LaYFe2CGe2 in Cm by r2SCAN -> density of states within about 0.2 eV of the Fermi energy 0.500 states/eV per atom, Hill shear modulus 61.09 GPa, VRH-averaged elastic modulus E 153.1 GPa, Poisson's ratio (Voigt–Reuss–Hill average) 0.253, longitudinal wave velocity of the polycrystalline aggregate 5.194 km/s, vt (polycrystal) 2.986 km/s
MgZrCo in Cmcm, (001)-oriented surface, film thickness 11.9 Å by rVV10 -> density of states within about 0.2 eV of the Fermi energy 0.890 states/eV per atom
NiHfAs2, (001) thin film, thickness ≈ 13 Å, indices referred to the ordered cell by HSE06 -> density of states within about 0.2 eV of the Fermi energy 0.310 states/eV per atom
AgCu5 in Cmmm, (100) surface, 10.9 Å film by HISS -> density of states within about 0.2 eV of the Fermi energy 0.204 states/eV per atom